Calculated properties

With SG4, we obtain for a (101)-oriented surface of Tl$_2$Pd (I4/mcm) (10.9 Å thick film) (remark: doubtful) a density of states within about 0.2 eV of the Fermi level of 0.511 states/eV per atom.

Calculations on the (11-20) surface of SrAl (R-3m) (6.7 Å film) with HSE06 hybrid DFT yield a density of states within about 0.2 eV of the Fermi level of 0.605 states/eV per atom.

With DFT (PBEsol), we obtain for the (001) surface of BaPt4Si4 (I4/m) (9.2 Å film) a density of states within about 0.2 eV of the Fermi level of 0.351 states/eV per atom.

With r2SCAN+rVV10, we obtain for SrMgLaIn (F-43m) a density of states within about 0.2 eV of the Fermi level of 0.628 states/eV per atom and a mean Fermi velocity of 3.522 10⁵ m/s.

Calculations on a (100)-oriented surface of Ti$_4$CO$_5$ (C2/m) (6.1 Å thick film) with r2SCAN meta-GGA (remark: doubtful) yield a density of states within about 0.2 eV of the Fermi level of 0.385 states/eV per atom.

With r2SCAN+D3(BJ)+SOC, we obtain for a free-standing 2D crystal of WTaS$_4$ (Pmmn) (1L) a density of states within about 0.2 eV of the Fermi level of 0.373 states/eV per atom.

With HISS, we obtain for a (110)-oriented surface of AuPdSc$_2$ (P4/mmm) (9.4 Å thick film) (remark: doubtful) a density of states within about 0.2 eV of the Fermi level of 0.564 states/eV per atom.

Calculations on ZnAu$_3$ (P$\bar{6}$m2) with r2SCAN meta-GGA yield a density of states within about 0.2 eV of the Fermi level of 0.295 states/eV per atom and a mean Fermi velocity of 10.04 10⁵ m/s.

Calculations on a (100)-oriented surface of Ga$_3$PtLa (I4mm) (6.5 Å thick film) with r2SCAN+SOC yield a density of states within about 0.2 eV of the Fermi level of 0.606 states/eV per atom.

Calculations on a (100)-oriented surface of Zn$_2$Rh$_2$Ba (I4/mmm) (11.2 Å thick film) with HSE06 hybrid DFT (remark: doubtful) yield a density of states within about 0.2 eV of the Fermi level of 0.346 states/eV per atom.

With vdW-DF3-opt2, we obtain for a (100)-oriented surface of NiIr$_4$ (I4/m) (8.9 Å thick film) a density of states within about 0.2 eV of the Fermi level of 1.312 states/eV per atom.

Calculations on a (110)-oriented surface of AuBa$_3$ (Cmcm) (12.6 Å thick film) with HSE06 hybrid DFT yield a density of states within about 0.2 eV of the Fermi level of 1.009 states/eV per atom.

Calculations on a (110) thin film of Co$_2$NbMg (with a thickness of about 9 Å) with optB86b-vdW yield a density of states within about 0.2 eV of the Fermi level of 0.621 states/eV per atom and a largest spin moment on one atom of 0.010 μB.

With EV93, we obtain for the (010) surface of Ru3NiAl6 (Amm2) (8.6 Å film) a density of states within about 0.2 eV of the Fermi level of 0.494 states/eV per atom.

With r2SCAN meta-GGA, we obtain for the (101) surface of Ti5Te4 (I4/m) (10.3 Å film) a density of states within about 0.2 eV of the Fermi level of 0.869 states/eV per atom.

With DFT (PBEsol), we obtain for a (10$\bar{1}$0)-oriented surface of InRhY (P$\bar{6}$2m) (12.8 Å thick film) a density of states within about 0.2 eV of the Fermi level of 0.707 states/eV per atom.

With HSE06 hybrid DFT, we obtain for a (010)-oriented surface of Mo$_6$WNb$_3$ (P2$_1$/m) (6.7 Å thick film) a density of states within about 0.2 eV of the Fermi level of 0.770 states/eV per atom.

Calculations on a (10$\bar{1}$1)-oriented surface of Ag$_8$LaTe$_6$ (R$\bar{3}$) (12.6 Å thick film) with DFT (PBEsol) yield a density of states within about 0.2 eV of the Fermi level of 0.353 states/eV per atom.

Calculations on the (010) surface of PdAuBi4 (P21/c) (3.4 Å film) with r2SCAN+SOC yield a density of states within about 0.2 eV of the Fermi level of 0.594 states/eV per atom.

Calculations on Sn$_4$AuCo (P4/mmm) with HSE06 hybrid DFT yield a density of states within about 0.2 eV of the Fermi level of 0.376 states/eV per atom.

With DFT-LDA, we obtain for a (100)-oriented surface of YB (Cmcm) (5.3 Å thick film) a density of states within about 0.2 eV of the Fermi level of 0.787 states/eV per atom.

Calculations on AlCu$_2$Pt (C2/m) with r2SCAN+D3(BJ)-ATM yield a density of states within about 0.2 eV of the Fermi level of 0.277 states/eV per atom and a mean Fermi velocity of 8.814 10⁵ m/s.

With r2SCAN meta-GGA, we obtain for the (10-10) surface of TaWCo4 (P63mc) (12.1 Å film) a density of states within about 0.2 eV of the Fermi level of 1.308 states/eV per atom.

Calculations on the (10-10) surface of YNi4Ga2Al (R-3m) (4.6 Å film) with r2SCAN meta-GGA yield a density of states within about 0.2 eV of the Fermi level of 0.653 states/eV per atom.

With DFT (PBEsol), we obtain for TiCuB (Cmcm) a density of states within about 0.2 eV of the Fermi level of 0.360 states/eV per atom, a shear modulus (Hill average) of 140.8 GPa, a Young's modulus (Hill average) of 341.3 GPa, a Poisson's ratio (Hill average) of 0.211, a longitudinal speed of sound in a polycrystal of 7.773 km/s and a transverse speed of sound in a polycrystal of 4.702 km/s.

With HSE12, we obtain for a (100)-oriented surface of Ga$_5$Co$_2$Sr (Immm) (9.9 Å thick film) a density of states within about 0.2 eV of the Fermi level of 0.444 states/eV per atom.

Calculations on a (100)-oriented surface of NiCa$_2$ (Cmcm) (8.3 Å thick film) with r2SCAN+rVV10 yield a density of states within about 0.2 eV of the Fermi level of 0.823 states/eV per atom.

Calculations on MgRhSb (F-43m) with r2SCAN meta-GGA yield a density of states within about 0.2 eV of the Fermi level of 0.555 states/eV per atom and a mean Fermi velocity of 7.585 10⁵ m/s.

With HSE06 hybrid DFT, we obtain for a (110)-oriented surface of Ga$_3$PdIr$_2$ (P4/mmm) (10.3 Å thick film) a density of states within about 0.2 eV of the Fermi level of 0.262 states/eV per atom.

Calculations on a (11$\bar{2}$0)-oriented surface of PtBa$_2$Si (R3m) (4.3 Å thick film) with r2SCAN+SOC (remark: doubtful) yield a density of states within about 0.2 eV of the Fermi level of 0.876 states/eV per atom.

Calculations on PdSr$_3$Ba$_2$ (Immm) with HSEsol yield a density of states within about 0.2 eV of the Fermi level of 0.780 states/eV per atom.

With r2SCAN-L, we obtain for the (101) surface of Sn4SbAs2 (I-42m) (15.7 Å film) a density of states within about 0.2 eV of the Fermi level of 0.385 states/eV per atom.